Simulation summary

crystal; symmetry; case; theory; remark; E_f [eV]
Y8P3Se4S; R-3m, No. 166; neutral Y monovacancy (next to 2 P, 1 S and 3 Se), relative to the pure elements, supercell of 32 atoms; PBEsol; -; 2.8
Fe-Rh-Ni compound Fe4Rh4Ni5; P-1, No. 2; neutral Rh monovacancy, relative to the pure elements, supercell of 26 atoms; PBEsol; -; 1.9
HfRh6Sb; P4/mmm; neutral C interstitial, 32-atom cell, from the pure elements; PET-OMat-S (machine-learned potential); -; -0.3
SrAg2SeTe; P3m1; neutral Te-on-Se antisite, 30-atom cell, from the pure elements; PET-OMat-S (machine-learned potential); -; 0.3
barium palladium phosphide BaPd8P2; C2/m, No. 12; neutral Pd monovacancy (site 3 of 4), relative to the pure elements, supercell of 33 atoms; r²SCAN; -; 1.4
MgSc4C2S; P-6m2, No. 187; neutral S-on-C antisite, relative to the pure elements, supercell of 32 atoms; rev-vdW-DF2; doubtful: it includes the strain energy of another functional's geometry; -2.5
yttrium vanadium nitride YVN2; P6_3/mmc, No. 194; neutral Y monovacancy, relative to the pure elements, supercell of 32 atoms; PBEsol; -; 4.3
palladium sulfide Pd3S8; R-3, No. 148; neutral H interstitial, 33-site supercell, μ_S at the S-rich limit; PBEsol; -; 0.3
silver gold vanadium sulfide Ag2AuVS4; I-42m, No. 121; neutral vanadium monovacancy, relative to the pure elements, supercell of 32 atoms; MS0; doubtful: it includes the strain energy of another functional's geometry; 4.8
lanthanum copper nitride La3CuN3; P4/mmm, No. 123; neutral N monovacancy (next to 1 Cu), relative to the pure elements, supercell of 28 atoms; PET-OMat-S (machine-learned potential); -; 2.8
CdSnBi2; I-42d; neutral Sn vacancy, 32-atom cell, from the pure elements; HSE06; doubtful: it includes the strain energy of another functional's geometry; 2.0
TiAgAl2; P4mm; neutral Ag vacancy, 32-atom cell, from the pure elements; SevenNet-0 (machine-learned potential); -; 1.0
barium strontium chromium fluoride BaSr2CrF8; P-1, No. 2; neutral Ba-on-Sr antisite, relative to the pure elements, supercell of 36 atoms; r²SCAN; -; 0.2
Ti-V compound TiV3; Fm-3m, No. 225; neutral vanadium monovacancy (next to 4 Ti and 4 V), 32-site supercell, μ_V at the V-rich limit; HSE06; doubtful: it includes the strain energy of another functional's geometry; 0.4
La3Te2S; P-3m1, No. 164; neutral interstitial La, relative to the pure elements, supercell of 24 atoms; N12; doubtful: it includes the strain energy of another functional's geometry; 3.2
W-Al compound WAl5; P-1, No. 2; neutral W-on-Al antisite (next to 9 Al and 3 W), 36-site supercell, μ_W at the W-rich limit; r²SCAN; -; 0.5